DFT results

crystal  method  ΔE vs. fluorite phase [meV/atom]
baddeleyite-type hafnium oxide  DFT (PBE)  -90.31